Computed values

Calculations on the reaction Rh(acac)3(g) + 24 N2O(g) → Rh(s) + 15 CO2(g) + 21/2 H2(g) + 24 N2(g) (acac: acetylacetonate) with ωB97M-V with measured sublimation enthalpies (remark: this method missed its lab check) yield an enthalpy of reaction at 298 K of -70.87 eV.